DFT results

formula; space group; case; theory; remark; result; lab value
SrAl2Si2; P-3m1; (11-20) surface, 6.3 Å film; PET-OMat-S (machine-learned potential); -; surface energy 0.73 J/m2; -
CrB-type ZrNi; -; (110) surface, film thickness 6.3 Å; DFT-PBE; -; "mean distance to the nearest neighbour 2.576 Å; distance between the film's outermost nuclei 5.042 Å; shortest distance between two atoms 2.538 Å"; -
Sn2TiGeSe8; P-4, tetragonal; -; DFT-PBE; -; "lattice constant a 6.133 Å; lattice constant c 10.25 Å"; -
L12 TaCo3; Pm-3m; (111) surface, 4.1 Å film; DFT-PBE; -; density of states within about 0.2 eV of the Fermi level 1.880 states/eV per atom; -
Ti2C; I41/amd; O substituting for C, 1 in 8; DFT-PBE; -; density of states within about 0.4 eV of the Fermi level 0.579 states/eV per atom; -
tin disulfide; -; neutral Sn(S) in a sheet, supercell size: 36 atoms; DFT-PBE; -; "height between the outermost atoms 3.999 Å; mean outward shift of the defect site's first shell of neighbours 0.143 Å; largest shift of a host atom 0.679 Å"; -
TiCoGe2Si2; R3m, rhombohedral; -; RPBE; -; density of states within about 0.4 eV of the Fermi level 0.396 states/eV per atom; -
Si3GeN4O2; P1, triclinic; -; SevenNet-0 (machine-learned potential); -; volume 12.6 Å³/atom; -
HfCu; Pm-3m, cubic; (110) surface, film thickness 11.3 Å; DFT-PBEsol; -; surface energy 1.90 J/m2; -
ordered Sn0.5Si0.5O2; Cmmm, orthorhombic; -; MACE-MPA-0 (machine-learned potential); -; volume 10.2 Å³/atom; -
zinc-blende magnesium oxide; -; (110) surface, film thickness 11.2 Å; DFT-PBE; doubtful: it includes the strain energy of another functional's geometry; surface energy 1.37 J/m2; MgO (Fm-3m): mean surface energy = 1 J/m² (298 K)
ordered AlSb0.5P0.5; Cm, monoclinic; -; MACE-MPA-0+D3(BJ) (machine-learned potential); -; volume 23.9 Å³/atom; -